Simulation summary

scalar-relativistic ωB97M-V predicts that the isolated neutral V–Sr diatomic system (lowest electronic state found, spin-unrestricted) (remark: unlike r2SCAN's) has a net unpaired electron count at an internuclear distance of 1.6 Å of 3. scalar-relativistic r2SCAN predicts that the isolated neutral Te–Os diatomic system (lowest electronic state found, spin-unrestricted) has a net unpaired electron count at an internuclear distance of 0.4 Å of 0.00, a net unpaired electron count at an internuclear distance of 0.45 Å of 0.00, a net unpaired electron count at an internuclear distance of 0.5 Å of 2, a net unpaired electron count at an internuclear distance of 0.7 Å of 2, a net unpaired electron count at an internuclear distance of 0.8 Å of 2 and a net unpaired electron count at an internuclear distance of 0.9 Å of 2. scalar-relativistic r2SCAN predicts that an isolated neutral Hg–Hg atom pair (lowest electronic state found, spin-unrestricted) has a net unpaired electron count at an internuclear distance of 3 Å of 0.00. scalar-relativistic r2SCAN gives the isolated neutral Ca–Lu diatomic system (lowest electronic state found, spin-unrestricted) a net unpaired electron count at an internuclear distance of 0.3 Å of 3, a net unpaired electron count at an internuclear distance of 0.35 Å of 3, a net unpaired electron count at an internuclear distance of 0.4 Å of 3, a net unpaired electron count at an internuclear distance of 0.45 Å of 1, a net unpaired electron count at an internuclear distance of 0.5 Å of 1 and a net unpaired electron count at an internuclear distance of 0.6 Å of 3. scalar-relativistic ωB97M-V gives the isolated neutral Ga–Os diatomic system (lowest electronic state found, spin-unrestricted) (remark: unlike r2SCAN's) a net unpaired electron count at an internuclear distance of 1.4 Å of 1 and a net unpaired electron count at an internuclear distance of 1.5 Å of 1. scalar-relativistic Hartree-Fock gives the isolated neutral O–Zn diatomic system (lowest electronic state found, spin-unrestricted) (remark: unlike r2SCAN's) a net unpaired electron count at an internuclear distance of 1.5 Å of 2 and a net unpaired electron count at an internuclear distance of 1.6 Å of 2. scalar-relativistic r2SCAN gives the isolated neutral Ar–Pt diatomic system (lowest electronic state found, spin-unrestricted) a net unpaired electron count at an internuclear distance of 1.3 Å of 0.00, a net unpaired electron count at an internuclear distance of 1.4 Å of 0.00, a net unpaired electron count at an internuclear distance of 1.5 Å of 0.00, a net unpaired electron count at an internuclear distance of 1.6 Å of 0.00, a net unpaired electron count at an internuclear distance of 1.8 Å of 0.00 and a net unpaired electron count at an internuclear distance of 2 Å of 0.00. scalar-relativistic MP2 gives the isolated neutral Nb–Au diatomic system (lowest electronic state found, spin-unrestricted) (remark: unlike r2SCAN's) a net unpaired electron count at an internuclear distance of 0.35 Å of 0.00. scalar-relativistic r2SCAN predicts that an isolated pair of neutral Rh and Os atoms (lowest electronic state found, spin-unrestricted) has a net unpaired electron count at an internuclear distance of 0.45 Å of 3, a net unpaired electron count at an internuclear distance of 0.5 Å of 3, a net unpaired electron count at an internuclear distance of 0.6 Å of 5, a net unpaired electron count at an internuclear distance of 0.7 Å of 5, a net unpaired electron count at an internuclear distance of 0.9 Å of 3 and a net unpaired electron count at an internuclear distance of 1 Å of 3. scalar-relativistic LDA predicts that the isolated neutral S–Y diatomic system (lowest electronic state found, spin-unrestricted) (remark: unlike r2SCAN's) has a net unpaired electron count at an internuclear distance of 1.2 Å of 1 and a net unpaired electron count at an internuclear distance of 1.3 Å of 1. scalar-relativistic r2SCAN gives the isolated neutral S–Re diatomic system (lowest electronic state found, spin-unrestricted) a net unpaired electron count at an internuclear distance of 0.25 Å of 1, a net unpaired electron count at an internuclear distance of 0.3 Å of 3, a net unpaired electron count at an internuclear distance of 0.35 Å of 3, a net unpaired electron count at an internuclear distance of 0.4 Å of 1, a net unpaired electron count at an internuclear distance of 0.45 Å of 1 and a net unpaired electron count at an internuclear distance of 0.5 Å of 1. scalar-relativistic r2SCAN predicts that the isolated neutral V–Re diatomic system (lowest electronic state found, spin-unrestricted) has a net unpaired electron count at an internuclear distance of 0.3 Å of 2, a net unpaired electron count at an internuclear distance of 0.35 Å of 4, a net unpaired electron count at an internuclear distance of 0.4 Å of 2, a net unpaired electron count at an internuclear distance of 0.45 Å of 2, a net unpaired electron count at an internuclear distance of 0.5 Å of 2 and a net unpaired electron count at an internuclear distance of 0.6 Å of 2. scalar-relativistic r2SCAN gives the isolated neutral Sr–Mo diatomic system (lowest electronic state found, spin-unrestricted) (remark: spin-contaminated, so the true ground state's may differ) a net unpaired electron count at an internuclear distance of 2.4 Å of 4 and a net unpaired electron count at an internuclear distance of 2.6 Å of 4. scalar-relativistic MP2 predicts that an isolated pair of neutral Ca and Mn atoms (lowest electronic state found, spin-unrestricted) (remark: unlike r2SCAN's) has a net unpaired electron count at an internuclear distance of 1.5 Å of 1 and a net unpaired electron count at an internuclear distance of 1.6 Å of 1. scalar-relativistic ωB97M-V predicts that the isolated neutral F–Cr diatomic system (lowest electronic state found, spin-unrestricted) (remark: unlike r2SCAN's) has a net unpaired electron count at an internuclear distance of 1.1 Å of 1. scalar-relativistic ωB97M-V gives the isolated neutral He–Tc diatomic system (lowest electronic state found, spin-unrestricted) (remark: unlike r2SCAN's) a net unpaired electron count at an internuclear distance of 0.1 Å of 1 and a net unpaired electron count at an internuclear distance of 1.6 Å of 3. scalar-relativistic r2SCAN gives the isolated neutral Ne–Tl diatomic system (lowest electronic state found, spin-unrestricted) a net unpaired electron count at an internuclear distance of 0.6 Å of 1, a net unpaired electron count at an internuclear distance of 0.7 Å of 1, a net unpaired electron count at an internuclear distance of 0.8 Å of 1, a net unpaired electron count at an internuclear distance of 0.9 Å of 3, a net unpaired electron count at an internuclear distance of 1 Å of 3 and a net unpaired electron count at an internuclear distance of 1.1 Å of 3. scalar-relativistic ωB97M-V gives the isolated neutral C–Ba diatomic system (lowest electronic state found, spin-unrestricted) (remark: unlike r2SCAN's) a net unpaired electron count at an internuclear distance of 0.25 Å of 0.00. scalar-relativistic MP2 gives an isolated pair of neutral Si and Kr atoms (lowest electronic state found, spin-unrestricted) (remark: unlike r2SCAN's) a net unpaired electron count at an internuclear distance of 0.6 Å of 2 and a net unpaired electron count at an internuclear distance of 0.7 Å of 2. scalar-relativistic r2SCAN predicts that the isolated neutral Li–Ti diatomic system (lowest electronic state found, spin-unrestricted) has a net unpaired electron count at an internuclear distance of 0.3 Å of 1, a net unpaired electron count at an internuclear distance of 0.35 Å of 1, a net unpaired electron count at an internuclear distance of 0.4 Å of 1, a net unpaired electron count at an internuclear distance of 0.45 Å of 1, a net unpaired electron count at an internuclear distance of 0.5 Å of 1 and a net unpaired electron count at an internuclear distance of 0.6 Å of 1. scalar-relativistic MP2 gives the isolated neutral Kr–Ir diatomic system (lowest electronic state found, spin-unrestricted) (remark: unlike r2SCAN's) a net unpaired electron count at an internuclear distance of 2.4 Å of 1. scalar-relativistic r2SCAN predicts that an isolated pair of neutral Ti and Se atoms (lowest electronic state found, spin-unrestricted) has a net unpaired electron count at an internuclear distance of 0.25 Å of 0.00, a net unpaired electron count at an internuclear distance of 0.3 Å of 0.00, a net unpaired electron count at an internuclear distance of 0.35 Å of 0.00, a net unpaired electron count at an internuclear distance of 0.4 Å of 0.00, a net unpaired electron count at an internuclear distance of 0.45 Å of 0.00 and a net unpaired electron count at an internuclear distance of 0.5 Å of 0.00. scalar-relativistic ωB97M-V predicts that an isolated pair of neutral Rb and Hf atoms (lowest electronic state found, spin-unrestricted) (remark: unlike r2SCAN's) has a net unpaired electron count at an internuclear distance of 0.5 Å of 1. scalar-relativistic ωB97M-V predicts that an isolated pair of neutral Ni and Ge atoms (lowest electronic state found, spin-unrestricted) (remark: unlike r2SCAN's) has a net unpaired electron count at an internuclear distance of 0.4 Å of 0.00 and a net unpaired electron count at an internuclear distance of 0.8 Å of 0.00.